Computed values

Compound  System  Method  Remark  log10 of the kinetic constant in s⁻¹ for the adsorbed molecule passing over the barrier at 25 °C  log10 of the kinetic constant in s⁻¹ for the adsorbed molecule passing over the barrier at 250 °C  log10 of the kinetic constant in s⁻¹ for the adsorbed molecule passing over the barrier at 600 °C
hydroxylated α-quartz SiO2(0001) surface with a geminal silanol density of 9.7 OH/nm²  etch step (*O)2Si(OH)2 + HF(g) + NH3(g) → (*O)SiF(OH)2 + *OH + NH3(g) (HF breaking the Si-O back bond, with NH3 as the proton's relay), A = 1.44 nm² per surface cell  transition-state theory on HSE06-D3(BJ)//r2SCAN+rVV10  r2SCAN+rVV10 missed its lab check on barriers; a lower path may exist; the products lie above the transition state  -16.2  -3.8  2.8